DFT results

r2SCAN with hybrid band edges run on a-Zr0.7Sc0.3O1.85–4H-SiC interface (remark: a learned potential made the glass) finished: hole tunneling barrier = 2.212 eV
r2SCAN with HSE06 band edges run on largely disordered BaPt–a-ZrO2 interface, interfacial oxygen 2 nm⁻² (remark: a learned potential made the glass; doubtful) finished: E_F − E_v at the interface = 4.234 eV
r2SCAN with hybrid band edges run on amorphous Si0.8Zr0.2O2 on GaN (remark: a learned potential made the glass) finished: hole tunneling barrier = 2.327 eV
r2SCAN with hybrid band edges run on a-Ba0.6Hf0.4O1.4–GaN interface (remark: a learned potential made the glass) finished: hole tunneling barrier = 0.40 eV
r2SCAN with HSE06 band edges run on crystalline TiWN2 on amorphous HfO2 with 4.5 O/nm² between them (remark: a learned potential made the glass; doubtful) finished: E_F − E_v at the interface = 3.26 eV
r2SCAN with HSE06 band edges run on Nb3Al–a-Al2O3 interface (remark: a learned potential made the glass; doubtful) finished: E_F − E_v at the interface = 4.451 eV
r2SCAN with hybrid band edges run on a-Ga0.7Si0.3O1.65–4H-SiC interface (remark: a learned potential made the glass) finished: hole tunneling barrier = 2.938 eV
r2SCAN with HSE06 band edges run on crystalline W3Mg–a-HfSiO4 interface (remark: a learned potential made the glass; doubtful) finished: E_F − E_v at the interface = 4.545 eV